At the LAK on r2SCAN geometries level, an O atom (bonded to 4 In at 2.10 to 2.58 Å) in amorphous In-Ga-Zn oxide (In:Ga:Zn = 10:1:1) (defect-free, quenched sample 2) (remark: such values missed their lab check; a learned potential made the glass) shows a nuclear quadrupole coupling constant C_Q of ¹⁷O of -2.77 MHz.
According to DFT-r2SCAN, a Zr-on-Al substitution in YAl₃N₄ (space group No. 8) (ordered alloy, Wyckoff position 2a, coordinated by 4 N at an average distance of 1.95 Å) has a net atomic charge of Zr from Bader analysis, defect charge state +1 of 2.30 e.
At the DD-r2SCAN level, a Cu-on-Ga substitution in cubic GaAs (ground-state configuration in each charge state) shows a charge-state -2 relaxation volume, Fermi level pinned to the valence band edge of -3.8 Å³, a V_rel (q = -2, E_F = CBM) of -40.3 Å³, a slope of defect formation energy vs. (001) biaxial tensile strain, charge state -2, Fermi level at VBM of 20 meV/% and a first derivative of the defect formation energy with respect to tensile strain, [110] uniaxial stress, q = -2, Fermi level pinned at the top of the valence band of 10 meV/%.
At the RPBE//PBE0-D3(BJ) level, the gas-phase reaction CH3CHCHCCH → CH2CCHCCH + H2 (remark: not checked against measurements) shows a reaction enthalpy at 298 K of 156.3 kJ/mol.
At the PBEsol ΔSCF on r2SCAN geometries level, a Sn-on-Si substitution in β-Si₃N₄ (charge 0, atom: N with 2 Si at 1.70 Å and 1 Sn at 1.97 Å, 2.0 Å from the defect) (remark: such values missed their lab check) shows a N 1s XPS chemical shift vs. the equivalent site in the defect-free crystal of -0.30 eV and a N 1s core-level shift with respect to the site-averaged pristine bulk value of -0.20 eV.
At the scalar-relativistic CCSD(T) level, a single gas-phase pair of neutral Li and Cs atoms (lowest state found, referenced to the free atoms) (remark: not checked against measurements) shows a pair potential V(r) at r = 1.4 Å of 13.23 eV, a pair potential V(r) at r = 1.5 Å of 9.565 eV, a pair potential V(r) at r = 1.6 Å of 6.939 eV, a pair potential V(r) at r = 1.8 Å of 3.734 eV, a pair potential V(r) at r = 2.6 Å of 0.107 eV and a pair potential V(r) at r = 2.8 Å of -0.216 eV.
At the transition-state theory on rev-vdW-DF2//r2SCAN+rVV10 level, trichloro(cyclopentadienyl)hafnium adsorbed on a full inhibitor layer of acetylacetone (enol) (bound by Hacac → C5H7O2* + ½ H2; 2.5 per nm²), less one molecule per cell, on Ru(0001) (clean surface) (1.57 nm² slab cell, gas phase at 10 Pa) (remark: not checked against measurements; with estimated vibrations) shows a common logarithm of the fraction of sites occupied by the intact molecule at equilibrium at 250 °C, disregarding reactions of -5.1.
According to DFT-r2SCAN, vacancy-mediated migration of Ag in MoSi₂ (space group No. 139) (Si-site substitutional–vacancy pair, vacancy also on the Si site) (remark: this method missed its lab check; may not be converged with the cell's size) has an extrinsic diffusion activation energy (fixed vacancy concentration) of 1.09 eV.